First-principles data

With HSE06, we obtain for ordered Mg0.25Cd0.5Zn0.25Te in I-42m a theoretical smallest valence-to-conduction band separation at the same k-point of 2.04 eV, a theoretical density of 5.13 g/cm^3 and a decomposition energy (negative if stable) of 7 meV atom⁻¹. Calculations on Li2FeF4 in C2 with r²SCAN+U yield a theoretical smallest valence-to-conduction band separation at the same k-point of 3.64 eV. With r²SCAN+U, we obtain for FeRhO3 in Pna2_1 a theoretical smallest valence-to-conduction band separation at the same k-point of 1.42 eV. Calculations on Pt2MoO7 in P-1 with HSE06 yield a theoretical smallest valence-to-conduction band separation at the same k-point of 1.72 eV. Calculations on Ga3O4 in P2_1/c with r2SCAN yield a theoretical smallest valence-to-conduction band separation at the same k-point of 2.99 eV. Calculations on Lu2VO5 in I-4 with r²SCAN+U yield a theoretical smallest valence-to-conduction band separation at the same k-point of 0.61 eV. Calculations on La2CoSnO6 in P2_1/c with r²SCAN+U+rVV10 yield a theoretical smallest valence-to-conduction band separation at the same k-point of 2.75 eV. With HSE06, we obtain for Te-I a theoretical smallest valence-to-conduction band separation at the same k-point of 0.63 eV. Experiment gives it a band gap of 0.33 eV (0 K). With r2SCAN, we obtain for Ba2Bi2OSe4 in C2/m a theoretical smallest valence-to-conduction band separation at the same k-point of 0.59 eV. Calculations on SrB4O7 in Pmn2_1 with HSE06 yield a theoretical smallest valence-to-conduction band separation at the same k-point of 9.57 eV and a decomposition energy (negative if stable) of -6 meV atom⁻¹. With r²SCAN+U, we obtain for perovskite CaCrO3 a theoretical smallest valence-to-conduction band separation at the same k-point of 0.71 eV. Calculations on SrZn2MoN4 in Ama2 with r2SCAN yield a theoretical smallest valence-to-conduction band separation at the same k-point of 2.48 eV. With HSE06, we obtain for Sr2GeO4 in P2_1/c a theoretical smallest valence-to-conduction band separation at the same k-point of 5.52 eV. With r2SCAN, we obtain for RaRhCuH6 in R3m a theoretical smallest valence-to-conduction band separation at the same k-point of 2.27 eV. With r²SCAN+U+rVV10, we obtain for CoSbO2(PO4) in P21/c a theoretical smallest valence-to-conduction band separation at the same k-point of 2.80 eV. With HSE06, we obtain for CrTeI in P2_1/m a theoretical smallest valence-to-conduction band separation at the same k-point of 1.66 eV. With HSEsol, we obtain for double perovskite Cs2AgInF6 a theoretical smallest valence-to-conduction band separation at the same k-point of 4.05 eV, a theoretical density of 5.50 g/cm^3 and a decomposition energy (negative if stable) of -26 meV atom⁻¹. With HSE06, we obtain for monoclinic Gd2Mo3O12 a theoretical smallest valence-to-conduction band separation at the same k-point of 4.70 eV. Calculations on MoNSeO7 in P2_1 with r²SCAN+rVV10 yield a theoretical smallest valence-to-conduction band separation at the same k-point of 2.10 eV. With HSE06, we obtain for Cs2Ag4CdFe6F26 in R-3m a theoretical smallest valence-to-conduction band separation at the same k-point of 1.86 eV. Calculations on YCuTeS in P3m1 with HSE06 yield a theoretical smallest valence-to-conduction band separation at the same k-point of 2.50 eV and a theoretical band gap with SOC of 1.47 eV. Calculations on CuWF8 in P-1 with r²SCAN+rVV10 yield a theoretical smallest valence-to-conduction band separation at the same k-point of 1.47 eV. Calculations on SrAg2Se2 in I4_1/amd with HSE06 yield a theoretical smallest valence-to-conduction band separation at the same k-point of 2.68 eV. Calculations on Mn(N2H4)(SO4) in Pccn with HSE06 yield a theoretical smallest valence-to-conduction band separation at the same k-point of 5.38 eV.